With r2SCAN + Boltzmann transport with a constant mean free path, we obtain for CrB-type AlZr (r²SCAN geometry, a < c < b setting) (remark: this method missed its lab check; so anisotropic that a polycrystal's value can lie far from the mean) a normal Hall coefficient at 295 K (low field along a, negative for n-type conduction) of 12.2 ×10⁻¹⁰ m³/C, an ordinary low-field Hall coefficient RH for B ∥ b at 295 K (negative for electrons) of 1.28 ×10⁻¹⁰ m³/C, a low-field ordinary Hall coefficient RH at 295 K for B ∥ c of 1.34 ×10⁻¹⁰ m³/C and an orientationally averaged weak-field ordinary Hall coefficient at 295 K of 4.93 ×10⁻¹⁰ m³/C.

Calculations on MoSi2-type PdZr2 [I4/mmm, tetragonal] with RPBE + Boltzmann transport with electron-phonon scattering (remark: the same calculation in r2SCAN missed its lab check on Hall coefficients for a constant mean free path) yield a normal Hall coefficient at 295 K (low field along a, negative for n-type conduction) of 2.82 ×10⁻¹⁰ m³/C, a low-field ordinary Hall coefficient RH at 295 K for B ∥ c of -3.59 ×10⁻¹⁰ m³/C, an orientationally averaged weak-field ordinary Hall coefficient at 295 K of 0.686 ×10⁻¹⁰ m³/C and a lattice-scattering-limited Hall mobility at 295 K based on averages over directions of 3.1 cm² V⁻¹ s⁻¹.

Calculations on Ga6LaPd [P4/mmm, tetragonal] (at the r2SCAN equilibrium geometry) with HSE06 + Boltzmann transport with a constant mean free path (remark: the same calculation in r2SCAN missed its lab check; so anisotropic that a polycrystal's value can lie far from the mean) yield a normal Hall coefficient at 295 K (low field along a, negative for n-type conduction) of 8.06 ×10⁻¹⁰ m³/C, a low-field ordinary Hall coefficient RH at 295 K for B ∥ c of 4.87 ×10⁻¹⁰ m³/C and an orientationally averaged weak-field ordinary Hall coefficient at 295 K of 7.00 ×10⁻¹⁰ m³/C.

Calculations on PdTl2 [I4/mcm, tetragonal] (at the r2SCAN equilibrium geometry) with LAK + Boltzmann transport with a constant mean free path (remark: the same calculation in r2SCAN missed its lab check; the mean Hall coefficient's sign depends on the scattering that is assumed) yield a normal Hall coefficient at 295 K (low field along a, negative for n-type conduction) of -1.51 ×10⁻¹⁰ m³/C, a low-field ordinary Hall coefficient RH at 295 K for B ∥ c of -1.80 ×10⁻¹⁰ m³/C and an orientationally averaged weak-field ordinary Hall coefficient at 295 K of -1.61 ×10⁻¹⁰ m³/C.

Calculations on inverse perovskite Ba3OPb (at the r2SCAN equilibrium geometry) with r2SCAN + Boltzmann transport with a constant relaxation time (remark: this method missed its lab check on Hall coefficients for a constant mean free path; without dispersion, so weakly bound layers or chains may lie too far apart; its Fermi surface is small, so slight doping could change this greatly; it has a gap, or nearly one, in some functional, so may be no metal; the mean Hall coefficient's sign depends on the scattering that is assumed; may not be converged) yield an ordinary RH at 295 K (low-field limit, negative if electron-like) of 349 ×10⁻¹⁰ m³/C.

Calculations on Ag2Y [I4/mmm, tetragonal] with RPBE + Boltzmann transport with electron-phonon scattering (remark: the same calculation in r2SCAN missed its lab check on Hall coefficients for a constant mean free path) yield a normal Hall coefficient at 295 K (low field along a, negative for n-type conduction) of -3.44 ×10⁻¹⁰ m³/C, a low-field ordinary Hall coefficient RH at 295 K for B ∥ c of 1.15 ×10⁻¹⁰ m³/C, an orientationally averaged weak-field ordinary Hall coefficient at 295 K of -1.91 ×10⁻¹⁰ m³/C and a lattice-scattering-limited Hall mobility at 295 K based on averages over directions of 17 cm² V⁻¹ s⁻¹.

With r2SCAN + spin-orbit coupling + Boltzmann transport with a constant relaxation time, we obtain for PbPt [P63/mmc, hexagonal] (at the r2SCAN equilibrium geometry) (remark: the same calculation in r2SCAN missed its lab check on Hall coefficients for a constant mean free path; the mean Hall coefficient's sign depends on the scattering that is assumed) a normal Hall coefficient at 295 K (low field along a, negative for n-type conduction) of 0.138 ×10⁻¹⁰ m³/C, a low-field ordinary Hall coefficient RH at 295 K for B ∥ c of -0.285 ×10⁻¹⁰ m³/C and an orientationally averaged weak-field ordinary Hall coefficient at 295 K of -0.003 ×10⁻¹⁰ m³/C.

With HSE06 + Boltzmann transport with a constant mean free path, we obtain for ILa2Ni2 [P-6m2, hexagonal] (at the r2SCAN equilibrium geometry) (remark: the same calculation in r2SCAN missed its lab check; without dispersion, so weakly bound layers or chains may lie too far apart; the mean Hall coefficient's sign depends on the scattering that is assumed; so anisotropic that a polycrystal's value can lie far from the mean) a normal Hall coefficient at 295 K (low field along a, negative for n-type conduction) of -1.95 ×10⁻¹⁰ m³/C, a low-field ordinary Hall coefficient RH at 295 K for B ∥ c of 7.06 ×10⁻¹⁰ m³/C and an orientationally averaged weak-field ordinary Hall coefficient at 295 K of 1.05 ×10⁻¹⁰ m³/C.

Calculations on LaIr5 [P6/mmm] (r2SCAN structure) with r2SCAN + spin-orbit coupling + Boltzmann transport with a constant mean free path (remark: the same calculation in r2SCAN missed its lab check) yield a normal Hall coefficient at 295 K (low field along a, negative for n-type conduction) of 1.31 ×10⁻¹⁰ m³/C, a low-field ordinary Hall coefficient RH at 295 K for B ∥ c of 3.58 ×10⁻¹⁰ m³/C and an orientationally averaged weak-field ordinary Hall coefficient at 295 K of 2.07 ×10⁻¹⁰ m³/C.

Calculations on La7Ni3 [P63mc, hexagonal] (at the r2SCAN equilibrium geometry) with r2SCAN + spin-orbit coupling + Boltzmann transport with a constant mean free path (remark: the same calculation in r2SCAN missed its lab check) yield a normal Hall coefficient at 295 K (low field along a, negative for n-type conduction) of 2.62 ×10⁻¹⁰ m³/C, a low-field ordinary Hall coefficient RH at 295 K for B ∥ c of -12.7 ×10⁻¹⁰ m³/C and an orientationally averaged weak-field ordinary Hall coefficient at 295 K of -2.47 ×10⁻¹⁰ m³/C.

Calculations on CoIn5Y [P4/mmm, tetragonal] (at the r2SCAN equilibrium geometry) with LAK + Boltzmann transport with a constant relaxation time (remark: the same calculation in r2SCAN missed its lab check on Hall coefficients for a constant mean free path) yield a normal Hall coefficient at 295 K (low field along a, negative for n-type conduction) of 2.61 ×10⁻¹⁰ m³/C, a low-field ordinary Hall coefficient RH at 295 K for B ∥ c of -3.42 ×10⁻¹⁰ m³/C and an orientationally averaged weak-field ordinary Hall coefficient at 295 K of 0.602 ×10⁻¹⁰ m³/C.

With r2SCAN + Boltzmann transport with electron-phonon scattering, we obtain for MAX-phase GaNTi2 (remark: this method missed its lab check on Hall coefficients for a constant mean free path) a normal Hall coefficient at 295 K (low field along a, negative for n-type conduction) of -4.59 ×10⁻¹⁰ m³/C, a low-field ordinary Hall coefficient RH at 295 K for B ∥ c of -2.08 ×10⁻¹⁰ m³/C, an orientationally averaged weak-field ordinary Hall coefficient at 295 K of -3.76 ×10⁻¹⁰ m³/C and a lattice-scattering-limited Hall mobility at 295 K based on averages over directions of 17 cm² V⁻¹ s⁻¹.